We ran rev-vdW-DF2 on the bond cleavage step SiIN(C(CH<sub>3</sub>)(NCH<sub>3</sub>))(CH<sub>3</sub>)* → SiN(C(CH<sub>3</sub>)(NCH<sub>3</sub>))(CH<sub>3</sub>)* + I* on the Si termination of IrSi(011) in the b < a < c setting (remark: not checked against measurements) and found that its reaction energy (each species adsorbed separately) is -0.06 eV.
When the reaction O-H* + Hf(NMe2)4 → O-Hf(NMe2)3* + HNMe2 (Hf(NMe2)4 = tetrakis(dimethylamido)hafnium) at a full inhibitor layer of acetic acid (bound by AcOH + OH* → C2H3O2* + H2O; 3.8 per nm²), less one molecule per cell, on amorphous-like RuO<sub>2</sub> layer on Ru(0001) with 3.8 surface OH per nm² (modelling Ru's native oxide) (1.57 nm² supercell) is calculated with r2SCAN+rVV10 (remark: not checked against measurements; one patch of a glass that a learned potential made; other bonds change too; the reference layer relaxed to a lower form), the reaction energy (from the separated reactants to the adsorbed products) is -2.51 eV and the reaction energy (from the separated reactants to the separated products) is -2.53 eV.
When the reaction IrCp(CO)2* → IrCp(CO)* + CO* on Al/Ir-terminated IrAl(110) is calculated with rev-vdW-DF2 (remark: this method puts whole depositions too far uphill), the reaction energy (each species adsorbed separately) is -0.61 eV.
When the reaction O-H* + HfCp(NMe2)3 → O-Hf(C5H5)(NMe2)2* + HNMe2 (HfCp(NMe2)3 = (cyclopentadienyl)tris(dimethylamido)hafnium) at a full inhibitor layer of ethanol (bound by EtOH + OH* → C2H5O* + H2O; 5.9 per nm²) on a-HfO<sub>2</sub> slab with 6.7 surface OH per nm² (1.19 nm² supercell) is calculated with rev-vdW-DF2//r2SCAN+rVV10 (remark: not checked against measurements; a surface atom is drawn up, over an unknown barrier; one patch of a glass that a learned potential made), the reaction energy (from the separated reactants to the adsorbed products) is 1.29 eV and the reaction energy (from the separated reactants to the separated products) is 0.78 eV.